DFT results

RPA@r2SCAN predicts that Mn<sub>3</sub>Al<sub>3</sub>Si<sub>2</sub>Ge (#42) has a ΔE<sub>mix</sub> vs. I4mm MnAlSi and I4mm MnAlGe of 6.579 meV atom⁻¹.
HSE gives Mn<sub>3</sub>Al<sub>3</sub>SiGe<sub>2</sub> (#42) (remark: doubtful: it includes the strain energy of another functional's geometry) a ΔE<sub>mix</sub> vs. I4mm MnAlSi and I4mm MnAlGe of 8.011 meV atom⁻¹.